1. CsRb2Mg3H9 (space group R3m): r²SCAN electron band mass 0.40 m0
2. orthorhombic SiCN$_{2}$ (space group No. 31): r2SCAN+D3(BJ) V/N 8.9 A^3/atom